Simulation summary

We ran r²SCAN+rVV10 on the reaction [C4H7O2]* + MoCl5 → Cl* + [C4H7O2]MoCl4 at a full inhibitor layer of butanoic acid (bound by nPrCOOH + NH2* → C4H7O2* + NH3; 4.3 per nm²), less one molecule per cell, on amorphous Si3N4 with 4.3 NH2 and 4.3 NH per nm² (1.16 nm² cell) (remark: an unconfirmed saddle; one patch of a glass that a learned potential made; the slab has a lower form) and found that its Bader charge of the reacting Si atom at the transition state is 3.14 e, its Bader charge of the reacting O atom at the transition state is -1.31 e, its Bader charge of the reacting Mo atom at the transition state is 2.17 e and its Bader charge of the reacting Cl atom at the transition state is -0.59 e.